DFT results

Task: estimate the HSE06 result for the O-for-N substitution at a threefold N bonded to two Si and one Ga, close to the interface between Si₃N₄ and the polar faces of GaN (1.4 Å into amorphous Si₃N₄ from interface 1 (Ga face, (0001), of GaN)) (remark: one site in one model; the defect moves or rebonds away from this site).
Answer: net spin moment (charge state 0) 0.00 μB, length of the O atom's shortest bond, to Si (charge state 0) 1.630 Å and intrinsic atomic orbital (IAO) charge of the O atom (charge state 0) -0.87 e

Q: What does LAK ΔSCF on r2SCAN geometries give for an O atom (neighbours Ga at 1.91 Å (which has 4 O), Ga at 2.04 Å (5 O), In at 2.20 Å (6 O); 3.63 Å from the defect) at interstitial H (charge -1; as H on metal; nearest metals Ga at 1.7 Å, In at 2.1 Å, Ga at 2.5 Å, Ga at 3.1 Å and Ga at 3.4 Å) in amorphous In-Ga oxide (In:Ga = 1:2) (remark: not checked against measurements; a learned potential made the glass; usually not the lowest form at this charge; without the cell's charged background, about 0.2 eV higher per unit of positive charge)?
A: The core-level O 1s binding-energy shift (relative to its element's mean in the defect-free film) is -0.85 eV.

Q: What does HSE06 ΔSCF give for an added N atom (bonded to 1 O at 1.50 Å, 2 Al at 1.88 to 1.94 Å and 1 Zn at 2.19 Å; 2.1 Å into the amorphous Al2O3 from the interface) at an O vacancy with 2 N in place of 2 O beside it (charge +2; 1.2 Å into the amorphous Al2O3 from the interface) in a stack of amorphous Al2O3 on amorphous InGaZn4O7 (remark: atoms' shifts narrowly missed their lab check; one small model of the interface; includes a wider rearrangement of the stack)?
A: The core-level N 1s binding energy (on a scale that puts the mean O 1s line of the amorphous Al2O3 at 531 eV, calibrated to one measured line of each element) is 398.76 eV.

Task: estimate the PBEsol on HSE06 geometries result for Sr on Zr's site next to a vacancy of O in monoclinic ZrO2 (P21/c) (charge -1, spin 1/2, on the O site with 3 Zr at a mean 2.09 Å, about C1 symmetry, nucleus: Zr with 6 O at 2.07 to 2.18 Å, with the most spin) (remark: hardly checked against measurements for such a metal; the orbital term is left out, and may be large; the isotropic part lacks core polarization).
Answer: axial ⁹¹Zr hyperfine coupling b (A∥ = a + 2b) -14.8 MHz

Task: estimate the TASK result for an N vacancy near the SiO₂/polar-GaN interfaces (GaN (000-1) N-face against SiO₂, interface 2, 0.7 Å into GaN, site bonded to 3 Ga + 1 Si) (remark: one site in one model; the defect moves or rebonds away from this site; includes a wider rearrangement of the stack; the same calculation in HSE06 missed its lab check).
Answer: transition level above valence band of GaN (+3/+1) 0.99 eV

Q: What does PBE0-D3(BJ) on r2SCAN+rVV10 geometries give for the reaction C=C + HBr → C(Br)-CH of one molecule with one C=C bond in a-C:H network whose H atomic fraction is 36% (represented by C₉₆H₅₄) (minimum encountered when sampling such bonds) (remark: the same calculation in r2SCAN+rVV10 missed its lab check on reaction energies; the glass is a bond-switching model)?
A: The reaction energy (from the free gas and the empty glass, negative if favourable) is -1.89 eV.

Task: estimate the HSE06 result for oxygen interstitial (O_i) in a-In-Ga-Zn-O with In:Ga:Zn = 2:1:3 (at a site where it rests at charge 0 as a peroxide ion, with O bonded to Ga at 1.91 Å, In at 2.38 Å, and O bonded to Zn at 2.01 Å, Zn at 2.02 Å, Zn at 2.15 Å) (remark: a learned potential made the glass; not checked against measurements, and a related check on crystals missed; a single hole may be bound too weakly; one site in one model; includes a lasting rearrangement of the glass).
Answer: transition level above valence band (-1/-2) 0.64 eV

Task: estimate the r2SCAN with HSE06 band edges result for a Ta interstitial defect in ordered AlSb₀.₁₂₅As₀.₈₇₅ (F-43m, cubic) (ordered alloy, at the chemical-potential limit that minimizes the defect formation energy, μ_Ta = -0.38 eV referenced to the element) (remark: a lower state may be missing; an unsure finite-size correction; not checked against measurements).
Answer: formation energy with Fermi level at valence band top (charge +4) 2.76 eV and formation energy with Fermi level at valence band top (charge +3) 2.15 eV